Crystal; Space group; Functional; Remark; Energy of mixing from HfTiO4 and HfSiO4 in the P21/m structure [meV/atom]
Hf2O8SiTi; Pm, #6; DFT (PBE); doubtful: it includes the strain energy of another functional's geometry; 40.84